First-principles data

Within r²SCAN-D4/SMD//B3LYP-D4 with no outer waters, the aqueous conversion of [Ge(C2H2O3)(OH)2(H2O)] (trigonal bipyramidal, singlet, ligand bound by 1 alcohol O and 1 carboxyl O) to [Ge(C2H3O3)(OH)3(H2O)] (trigonal bipyramidal, singlet, ligand bound by 1 carboxyl O, protonated at alcohol O) (balanced by liquid water; ligand, in any protonation state: glycolate) (remark: not checked against measurements) is found to have a standard Gibbs energy change at 25 °C of 20.5 kJ/mol.

N(CH$_{3}$)$_{3}$_ads on copper (111) was studied in r²SCAN+rVV10//rev-vdW-DF2 (remark: the same calculation in rev-vdW-DF2 missed its lab check), where its adsorption energy (negative if bound) equals -1.06 eV and its formation energy (against CH4(g), NH3(g) and H2(g)) equals 1.90 eV.

Within r²SCAN, interstitial O in Al8Mo3 (C2/m) (cell with β = 101°) (remark: not checked against measurements; may not be converged with the cell's size) is found to have a formation energy relative to that of O's most stable site (extreme Al-rich limit, where a native defect costs no energy) of 1.51 eV, a formation energy relative to that of O's most stable site (extreme Mo-rich limit, where a native defect costs no energy) of 0.00 eV and a formation energy relative to that of O's most stable site (chemical potentials midway between their two extremes) of 0.12 eV.

Within RPBE on r²SCAN geometries, the recoil ejection of F from the surface of Si(100)-(2×1), with one Cl on each dimer atom, then modified (Cl replaced by F: 1.7 per nm²) (kick along the outward normal to the F atom, which has 1 F-Si bond to the surface and lies 0.44 Å below the highest atom, 1.18 nm² cell at 0 K) (remark: the same calculation in r2SCAN missed its lab check on differences between elements' cohesive energies) is found to have a frozen-atom removal energy (to take neutral F far away with every atom frozen) of 5.52 eV.

Within r²SCAN with HSE06 band edges, W substituting for Ga in gallium(III) phosphide (remark: such peaks were too low in GaN) is found to have an emission peak if radiative (electron capture at charge +1) of 1.08 eV.

Within optB88-vdW//rev-vdW-DF2, the reaction Ru(EtCp)(dmpd)* → Ru(dmpd)* + (EtCp)* on Ru(0001) precovered with 0.6 (EtCp) per nm² (1.59 nm² cell, dmpd: 2,4-dimethylpentadienyl) (remark: the same calculation in rev-vdW-DF2 missed its lab check on clean surfaces' barriers; DFT didn't follow the whole path; the saddle is mainly another motion than the bond's breaking; the clean surface's value is doubtful) is found to have an energy of the transition state less that on the clean surface, both relative to the gas of 0.33 eV.

The reaction O-[C6H15Si]* + HfCl4 → O-HfCl3* + [C6H15Si]Cl at a full inhibitor layer of butyl(dimethylamino)dimethylsilane (bound by SiMe2(nBu)(NMe2) + H* → SiC6H15* + C2H7N; 2.1 per nm²) on amorphous SiO$_{2}$ with 4.1 OH/nm² (in-plane cell area 1.45 nm², pressure of the gas 10 Pa) was studied in transition-state theory on optB88-vdW//r²SCAN+rVV10 (remark: not checked against measurements; one patch of a glass that a learned potential made; the slab has a lower form; with estimated vibrations), where its log10 of the net rate per site in s⁻¹, ignoring competing reactions (150 °C) equals -14.7, its log10 of the net rate per site in s⁻¹, ignoring competing reactions (250 °C) equals -12.0 and its log10 of the net rate per site in s⁻¹, ignoring competing reactions (350 °C) equals -10.1.

B on Si's site next to interstitial H in beta-Si3N4 (P63/m) (net spin 1 μB at charge -1 and 0 μB at charge -2, in a metastable form at charge -2) was studied in r²SCAN (remark: one charge is never the lowest (negative U); it has rearranged away from the named sites; the pair isn't bound at some charges; one vibration describes it poorly; the carrier changes its orbital on the way; such barriers missed their lab check, and real ones can be far lower), where its classical capture barrier from the configuration-coordinate curves (electron capture at charge -1) equals 0.29 eV, its Marcus capture barrier (electron capture at charge -1) equals 0.04 eV and its Marcus capture barrier (hole capture at charge -2) equals 0.11 eV.

Within rev-vdW-DF2, the reaction Mo(N(CH3)2)2* + H* → Mo(N(CH3)2)* + HN(CH3)2* on Mo(110) (remark: this method puts whole depositions too far uphill) is found to have a reaction energy (each species adsorbed separately) of 1.32 eV.

Within r²SCAN+rVV10, O adsorbed on a freestanding phosphorene monolayer (remark: not checked against measurements) is found to have a binding energy of the free neutral atom to the sheet (positive if bound) of 5.06 eV.

Within harmonic transition-state theory on optB88-vdW//rev-vdW-DF2, the reaction Mo(N(CH3)2)4* + H* → Mo(N(CH3)2)3* + HN(CH3)2* on Si-terminated Mo3Si(110) (remark: the same calculation in rev-vdW-DF2 missed its lab check on barriers; an adsorbed state has a lower form, perhaps behind a barrier; the program warned about an electronic state; only an estimate, as no saddle converged) is found to have a log10 of the forward rate constant in s⁻¹ (200 °C, per site at unit coverages) of 2.9, a log10 of the forward rate constant in s⁻¹ (300 °C, per site at unit coverages) of 4.8 and a log10 of the forward rate constant in s⁻¹ (400 °C, per site at unit coverages) of 6.2.

Ga-substituted SrTiO$_{3}$ perovskite (2 Ga replacing Ti, 1 O vacancy, 8-f.u. cell) (lowest arrangement found, stress-free, space group Pmm2, pseudocubic axes a ≤ b ≤ c) was studied in r²SCAN+rVV10 (remark: not checked against measurements; its symmetry isn't settled; omits the quantum motion that keeps real SrTiO3 non-polar; includes local shifts around the defects), where its mean polar displacement of Ti along a equals 0.010 Å, its mean polar displacement of Ti along b equals 0.000 Å and its mean polar displacement of Ti along c equals 0.000 Å.

Within B2GP-PLYP-D3(BJ)//ωB97X-D3(BJ), PbBr$_{2}$ → PbBr + Br (gas phase) (remark: not checked against measurements) is found to have a bond dissociation energy at 0 K of 2.93 eV.

An F atom (in F5Mo; bonded to Mo) of the adsorbed product of the step MoF6 → MoF5* + F* on uncovered (111) face of aluminum (adsorbed at a surface density of 0.91 × 10¹⁴ per cm²) was studied in r²SCAN on r²SCAN+rVV10 geometries (remark: the product may have lower forms), where its Bader charge of F (ground state) equals -0.62 e.

the reaction CH3C* → CH2C* + H* on Al/Rh-terminated RhAl(110) was studied in optB88-vdW//rev-vdW-DF2 (remark: not checked against measurements), where its reaction energy (each species adsorbed separately) equals -0.03 eV.

the gas-phase exchange reaction of platinum acetylacetonate, Pt(acac)2, with AlH$_{3}$ yielding PtH(acac) and AlH$_{2}$(acac) (acac: acetylacetonate) was studied in ωB97X-D3(BJ), where its activation entropy at 298 K and 1 bar (from separated reactants, singlet path) equals -144.0 J/(mol K) and its zero-point contribution to the activation enthalpy (from separated reactants, singlet path) equals 6.4 kJ/mol.

Within HSE06 on r²SCAN+rVV10 geometries, Zr substituting for Hf at the 180° domain wall on (010) in ferroelectric orthorhombic (Pca2_1) HfO$_{2}$ (tetragonal order reversed and polar layers in registry across the DW (local Pbca structure), defect charge 0, site (0, 0, 0) of the nonpolar reference cell, 1 defect/53 Å² of DW) (remark: not checked against measurements) is found to have a binding energy to the wall (positive if they attract) of 0.000 eV and a size of its energy difference between the two domains of 0.001 eV.

Within r²SCAN, Ir (Fm-3m) (in compression along [110], other stresses relaxed) (remark: past the first instability in r2SCAN) is found to have a volume change (at 19% compressive strain) of -0.5 %, a volume change (at 20% compressive strain) of 0.2 % and a volume change (at 22% compressive strain) of 1.3 %.

gaseous ZrF(NH2) (name: amidofluorozirconium) was studied in B2GP-PLYP-D3(BJ)//ωB97X-D3(BJ) (remark: the singlet is spin-contaminated, so the true gap may differ much; a ground state's spin is unsure), where its electronic energy of the singlet relative to the triplet equals 0.07 eV.

Within RPBE on r²SCAN geometries, vacancy-mediated Au diffusion in tantalum monocarbide (Fm$\bar{3}$m, cubic) (replacing carbon, paired with a vacancy on the C sublattice, rich limits from elemental solids or vacancy formation energy falling to zero, secondary compounds ignored) (remark: the same calculation in r2SCAN missed its lab check; diffusion in real samples may be far faster) is found to have an activation energy of diffusion with equilibrium vacancies (Ta-rich) of 3.16 eV and an activation energy of diffusion with equilibrium vacancies (C-rich) of 3.58 eV.

An inhibitor layer of (tert-butyl)(dimethylamino)dimethylsilane (bound by SiMe2(tBu)(NMe2) + H* → SiC6H15* + C2H7N) on amorphous HfO$_{2}$ with 6.7 OH/nm² (A = 1.19 nm² per cell) was studied in r²SCAN+rVV10 (remark: this method missed its lab check on layers' densities and losses; one patch of a glass that a learned potential made; this layer may not form), where its saturation coverage (until sites run out or further molecules gain over 0.5 eV less than the first) equals 1.7 molecules per nm².

Within scalar-relativistic r²SCAN, an isolated pair of neutral Ca and Tl atoms (lowest electronic state found) is found to have a highest occupied orbital energy (1.3 Å apart) of -3.07 eV, a highest occupied orbital energy (1.4 Å apart) of -3.52 eV, a highest occupied orbital energy (1.5 Å apart) of -3.56 eV, a highest occupied orbital energy (1.6 Å apart) of -3.58 eV, a highest occupied orbital energy (1.8 Å apart) of -3.61 eV and a highest occupied orbital energy (2 Å apart) of -3.68 eV.

Site-exchange disorder in nickel monoaluminide (Pm$\bar{3}$m, cubic) (direction-averaged, atomic motion neglected, long-range order 0.75, ordered limit 1, random limit 0) was studied in r²SCAN + Kubo-Greenwood on PBEsol geometries (remark: not checked against measurements), where its residual resistivity equals 38.1 μΩ cm.

LiPdGa2 (Fm-3m) (r2SCAN structure) was studied in HSE06, where its ballistic conductance per area (across the (001) plane) equals 0.626 ×10¹⁵ S/m², its ballistic conductance per area (across the (110) plane) equals 0.642 ×10¹⁵ S/m² and its ballistic conductance per area (across the (111) plane) equals 0.670 ×10¹⁵ S/m².